{"formula": "hydroxylated (101) surface of α-cristobalite SiO2, 4.9 OH nm⁻², all single silanols", "case": "reaction O-SiH2(NEt2)* + O3 → O-SiH(NEt2)(OOOH)* (oxidant's insertion; following O-H* + SiH2(NEt2)2 → O-SiH2(NEt2)* + HNEt2; the grafted Si is bonded to one O of the surface), surface supercell of 1.63 nm²", "xc": "transition-state theory on rev-vdW-DF2//r²SCAN+rVV10", "remark": "not checked against measurements; a lower path may exist; one determinant describes ozone poorly", "base-10 logarithm of the per-site rate (s⁻¹, per free site) of barrier crossing from the gas at 1 Torr and 100 °C": 3.0, "base-10 logarithm of the per-site rate (s⁻¹, per free site) of barrier crossing from the gas at 1 Torr and 200 °C": 2.8, "base-10 logarithm of the per-site rate (s⁻¹, per free site) of barrier crossing from the gas at 1 Torr and 300 °C": 2.7, "base-10 logarithm of the per-site rate (s⁻¹, per free site) of barrier crossing from the gas at 1 Torr and 400 °C": 2.7, "base-10 logarithm of the rate constant (s⁻¹) at 100 °C, with the adsorbed state as the initial state": 8.4, "base-10 logarithm of the rate constant (s⁻¹) at 200 °C, with the adsorbed state as the initial state": 9.5}